DFT results

compound; system; functional; remark; result
BP (F-43m) with Si on 1.56% of the P sites (6.7×10²⁰ cm⁻³); periodic array of neutral dopants, at the undoped r2SCAN lattice, no spin-orbit coupling; HSE06 on r2SCAN geometries; not checked against measurements; "free-hole density normalized to the dopant density (p/N_dop) 1; computed intrinsic band gap of the host material 1.963 eV"
P4̅m2 InAlP2 with Si at 1.4×10²¹ cm⁻³ on 6.25% of P sites; chemically ordered alloy, periodic neutral impurities, r2SCAN lattice of the undoped host, spin-orbit coupling neglected; LAK on r2SCAN geometries; "not checked against measurements; one dopant per cell can't show mixed charge states"; free-hole density normalized to the dopant density (p/N_dop) 1
crystalline Si3Ge (P-4m2) with 1.9×10²⁰ cm⁻³ of B impurities at 0.521% Si-site occupancy; ordered alloy, supercell with periodic neutral dopants, site neighbouring 4 Si, lattice constants from r2SCAN for the undoped host, -42m site, no spin-orbit; LAK on r2SCAN geometries; "not checked against measurements; another form is close in energy, and other methods may prefer it"; free-hole density normalized to the dopant density (p/N_dop) 1
Si (Fd-3m) substitutionally doped with 1.5×10²¹ cm⁻³ Be (3.12 at.%); neutral dopants arranged periodically, fixed undoped r2SCAN cell, without spin-orbit interaction; r2SCAN meta-GGA; not checked against measurements; free-hole density normalized to the dopant density (p/N_dop) 2
heavily carbon-doped AlSb (F-43m, 1.1×10²¹ dopant atoms/cm³ on 6.25% of the antimony sites); regular array of uncharged dopant atoms, r2SCAN+rVV10-optimized cell of the undoped host, spin-orbit effects omitted; r2SCAN meta-GGA; not checked against measurements; free-hole density normalized to the dopant density (p/N_dop) 1
Zn-doped InSb (F-43m, 4.5×10²⁰ cm⁻³, 3.12% of In sites substituted); regular array of uncharged dopant atoms, r2SCAN+rVV10-optimized cell of the undoped host, spin-orbit effects omitted; r2SCAN meta-GGA; not checked against measurements; free-hole density normalized to the dopant density (p/N_dop) 1